{"compound": "geikielite (MgTiO3)", "space_group": "R-3", "system": "neutral Ti vacancy, Ti-rich", "method": "DFT (r2SCAN)", "energy of formation [eV]": 14.10}
{"compound": "In3AgSb2Te2", "space_group": "P-4m2, no. 115", "system": "(100) surface plane, terminated by In2SbTe over AgInSbTe and, on the other side, terminated by AgInSbTe over In2SbTe", "method": "r2SCAN+rVV10", "mean E_surf [J/m²]": 0.51, "isotropic part of the mean tensile surface stress [N/m]": 0.3}
{"compound": "ZnMg3O4", "space_group": "Cm, no. 8", "system": "Li incorporated on the Zn sublattice", "method": "hybrid DFT (HSE06)", "remark": "further charges may be stable", "transition level ε(0/−) measured from the VBM [eV]": 0.86, "transition level ε(0/−) measured down from the CBM [eV]": 3.46}
{"compound": "OsV", "space_group": "Pm-3m, no. 221", "system": "(100) surface plane, terminated by Os over V and, on the other side, terminated by V over Os", "method": "DFT (r2SCAN)", "mean E_surf [J/m²]": 3.09, "isotropic part of the mean tensile surface stress [N/m]": 2.9}
{"compound": "(AgxCu1−x)2CdSiS4 (x = 0.625)", "space_group": "Pmn21, no. 31", "system": "random alloy", "method": "DFT (r2SCAN)", "alloy formation energy relative to the end members [meV atom⁻¹]": 9.8, "enthalpic interaction parameter [eV per shared site]": 0.167, "density ρ [g cm⁻³]": 4.46, "(V − V_Vegard)/V_Vegard [%]": -0.2}
{"compound": "anti-K2NiF4-type Bi2Ca4O", "system": "vanadium incorporated on the Ca sublattice, site 4c at 0 0.5 0, in the growth that favours it most", "method": "r2SCAN+rVV10 with HSE06 band edges", "energy of formation for net charge +1 with the electron chemical potential at the VBM [eV]": 0.42, "energy of formation for net charge 0 with the electron chemical potential at the VBM [eV]": 0.34, "energy of formation for net charge -1 with the electron chemical potential at the VBM [eV]": 1.87}
{"compound": "VZnSF5", "space_group": "P-1, no. 2", "system": "(001) surface plane, terminated by a half layer of S over a half layer of S and Zn", "method": "DFT (r2SCAN)", "surface energy [J/m²]": 0.28}
{"compound": "SnMnBiO6", "space_group": "P42nm, no. 102", "system": "(100) surface plane, terminated by O over 2 O, BiMnSn, 2 O, O, O, 2 O, BiMnSn and 2 O", "method": "DFT (r2SCAN)", "computed Eg,surf [eV]": 0.13}
{"compound": "C6H8MnO4", "space_group": "C2/c", "system": "(31-1) surface, ending in H (out of HCO) over O (out of H2O), H, H (out of HC), C (out of HC), 2 H (out of H2O), C, H, CO (out of HCO) and MnHC2, from the bulk band edges", "method": "r2SCAN+rVV10", "ionization potential [eV]": 5.47}
{"compound": "SnTiO4", "space_group": "Cm, no. 8", "system": "(010) surface plane, terminated by O over TiSnO2, from the bulk band edges", "method": "hybrid DFT (HSE06)", "ionization potential [eV]": 8.72}
{"compound": "WY2Ba3O9", "space_group": "P-3m1, no. 164", "system": "(10-11) surface plane, terminated by Y over 2 O, from the bulk band edges", "method": "hybrid DFT (HSE06)", "ionization potential [eV]": 4.47}
{"compound": "AlAs", "system": "interstitial K (K_i) diffusion, q = +1", "method": "RPA+ on r2SCAN's orbitals", "migration barrier in all three dimensions [eV]": 1.33}
{"compound": "RhBaGe3", "space_group": "I4mm, no. 107", "system": "(101) surface plane, terminated by a half layer of Ba over Ge and Ge", "method": "DFT (r2SCAN)", "E_vac − EF [eV]": 2.45}
{"compound": "ZnMgSe2", "space_group": "P3m1, no. 156", "system": "Mg interstitial, in the growth that favours it most", "method": "r2SCAN+rVV10 with HSE06 band edges", "remark": "further charges may be stable", "energy of formation for net charge +2 with the electron chemical potential at the VBM [eV]": -1.72, "energy of formation for net charge +1 with the electron chemical potential at the VBM [eV]": 0.91, "energy of formation for net charge 0 with the electron chemical potential at the VBM [eV]": 3.65}
{"compound": "Mn2Hf", "space_group": "P63/mmc, no. 194", "system": "(10-11) surface plane, terminated by Hf over 2 Mn", "method": "DFT (r2SCAN)", "E_vac − EF [eV]": 3.80}
{"compound": "SnMnSb", "space_group": "Fmmm, no. 69", "system": "(111) surface plane, terminated by Sb over Mn", "method": "DFT (r2SCAN)", "surface energy [J/m²]": 0.53}
{"compound": "In4Li5", "space_group": "P-3m1, no. 164", "system": "(0001) surface plane, terminated by Li over In", "method": "DFT (r2SCAN)", "E_vac − EF [eV]": 2.88}
{"compound": "Bi2O2Se", "space_group": "I4/mmm", "system": "(103) surface, ending in O over Bi, from the bulk band edges", "expt.": "Bi2O2Se (I4/mmm): ionisation energy = 5.1 eV (n-type, valence band level)", "method": "hybrid DFT (HSE06)", "ionization potential [eV]": 5.18}
{"compound": "SrWxMo1−xO4 (x = 0.1)", "space_group": "I41/a, no. 88", "system": "random alloy", "method": "hybrid DFT (HSE06)", "separation between the VBM and the conduction-band edge close to wave vector (0.36, 0.54, 0) [eV]": 5.56}
{"compound": "TiCuPSe5", "space_group": "P-1, no. 2", "system": "Al incorporated on the Ti sublattice, site 2i at 0.23 0.5 0.5, in the growth that favours it most", "method": "r2SCAN+rVV10 with HSE06 band edges", "remark": "further charges may be stable", "defect formation energy with EF halfway between the VBM and CBM [eV]": 0.32}
{"compound": "Al2(CN2)3", "space_group": "R-3c", "system": "Be on Al's site", "method": "r2SCAN with HSE06 band edges", "remark": "further charges may be stable", "transition level ε(0/−) measured from the VBM [eV]": 1.43, "transition level ε(0/−) measured down from the CBM [eV]": 2.74}
{"compound": "orthorhombic perovskite ScLaO3", "system": "(100) surface plane, terminated by 2 O over LaO", "method": "DFT (r2SCAN)", "surface energy [J/m²]": 1.25}
{"compound": "Ga4MgO7", "space_group": "C2/c, no. 15", "system": "Li incorporated on the Mg sublattice", "method": "r2SCAN with HSE06 band edges", "remark": "further charges may be stable", "emission FWHM at 300 K for electron capture in charge state 0 [eV]": 0.69}
{"compound": "AlAuV", "space_group": "P4/nmm, no. 129", "system": "(100) surface plane, terminated by a half layer of AlAuV over AlAuV", "method": "DFT (r2SCAN)", "tensile surface stress τ averaged over in-plane directions [N/m]": 1.2}
{"compound": "C7H7MnN7O", "space_group": "Cc, no. 9", "system": "(010) surface plane, terminated by N over H, N (out of CN), H (out of CH2), HN (out of CHN), C (out of CHN), CH (out of CH2), C (out of CN), 2 H, C and N, from the bulk band edges", "method": "hybrid DFT (HSE06)", "ionization potential [eV]": 6.09}
{"compound": "monteponite (CdO)", "system": "Ni incorporated on the Cd sublattice", "method": "r2SCAN with HSE06 band edges", "transition level ε(2+/+) measured from the VBM [eV]": 0.87, "transition level ε(2+/+) measured down from the CBM [eV]": 0.03, "transition level ε(+/0) measured from the VBM [eV]": 0.89, "transition level ε(+/0) measured down from the CBM [eV]": 0.01}
{"compound": "CuBaSF", "space_group": "P4/nmm, no. 129", "system": "S monovacancy, in the growth that favours it most", "method": "r2SCAN with HSE06 band edges", "remark": "further charges may be stable", "defect formation energy with EF halfway between the VBM and CBM [eV]": 2.42}
{"compound": "Ga2Zn3CdAg2S8", "space_group": "P1, no. 1", "system": "(011) surface plane, terminated by AgS over CdS, from the bulk band edges", "method": "DFT (r2SCAN)", "conduction band minimum below the vacuum level [eV]": 4.14}
{"compound": "VTa2C2", "space_group": "C2/m, no. 12", "system": "(010) surface plane, terminated by VTa2C2 over VTa2C2", "method": "DFT (r2SCAN)", "tensile surface stress τ averaged over in-plane directions [N/m]": 3.3}
{"compound": "Al6Sr13Si8O", "space_group": "C2/m, no. 12", "system": "(001) surface plane, terminated by a half layer of SrO over Si", "method": "DFT (r2SCAN)", "surface energy [J/m²]": 0.82}
{"compound": "baddeleyite-type HfO2", "system": "W incorporated on the Hf sublattice neighboring Ca incorporated on the Hf sublattice", "method": "PBE0", "remark": "the host may rearrange around Ca_Hf–W_Hf(+2)", "transition level ε(2+/0) measured from the VBM [eV]": 1.13}
{"compound": "Pb3GeO5", "space_group": "P21, no. 4", "system": "Ge monovacancy, in the growth that favours it most", "method": "r2SCAN with HSE06 band edges", "energy of formation for net charge +4 with the electron chemical potential at the VBM [eV]": 2.50, "energy of formation for net charge +3 with the electron chemical potential at the VBM [eV]": 2.05, "energy of formation for net charge +2 with the electron chemical potential at the VBM [eV]": 2.81, "energy of formation for net charge +1 with the electron chemical potential at the VBM [eV]": 3.75, "energy of formation for net charge -1 with the electron chemical potential at the VBM [eV]": 5.19, "energy of formation for net charge -2 with the electron chemical potential at the VBM [eV]": 6.54}